Computed values

With DFT-LDA, we obtain for HfP (Fm-3m) a density of states within about 0.2 eV of the Fermi level of 0.416 states/eV per atom and a mean Fermi velocity of 8.817 10⁵ m/s.
With WC, we obtain for the (0001) hcp Co surface (film thickness 10.1 Å) a density of states within about 0.2 eV of the Fermi level of 0.994 states/eV per atom, a spin polarisation near the Fermi level of -67.84 % and a largest spin moment on one atom of 1.742 μB.
With GGA-PBEsol, we obtain for the (11-20) surface of Ti3NbAl2C2 (P3m1) (7.7 Å film) a density of states within about 0.2 eV of the Fermi level of 0.679 states/eV per atom.
Calculations on the (010) PbSi2Ge3 surface (Imm2) (film thickness 6.1 Å) with GGA-PBE yield a density of states within about 0.2 eV of the Fermi level of 0.294 states/eV per atom.
Calculations on the (100) surface of γ-TiCu (P4/nmm) (9.4 Å film) with GGA-PBEsol yield a density of states within about 0.2 eV of the Fermi level of 0.869 states/eV per atom.
Calculations on a sheet of 3R-NbS2 (R3m) (5 layers) with rev-vdW-DF2 yield a density of states within about 0.2 eV of the Fermi level of 0.924 states/eV per atom.
With GGA-PBEsol, we obtain for the (11-20) CrPtTe2 surface (P-3m1) (film thickness 8.3 Å) (remark: doubtful) a density of states within about 0.2 eV of the Fermi level of 0.723 states/eV per atom and a spin polarisation near the Fermi level of 11.70 %.
With DFT-LDA, we obtain for a (10-10) film of Pd3PtTe4 (about 7 Å thick, with Se for the outermost Te) a density of states within about 0.2 eV of the Fermi level of 0.666 states/eV per atom.
Calculations on the (100) surface of WGeSi (Ibam) (4.0 Å film) with DFT-LDA yield a density of states within about 0.2 eV of the Fermi level of 0.712 states/eV per atom.
With r²SCAN, we obtain for the (110) RuCuAl2 surface (Cmme) (film thickness 8.6 Å) a density of states within about 0.2 eV of the Fermi level of 0.477 states/eV per atom.
Calculations on an ultrathin sheet of PtNiS2 (R3m) (2-layer) with GGA-PBE yield a density of states within about 0.2 eV of the Fermi level of 0.590 states/eV per atom.
With AM05, we obtain for the (010) surface of orthorhombic PtSi (Pnma) (10.8 Å film) a density of states within about 0.2 eV of the Fermi level of 0.319 states/eV per atom.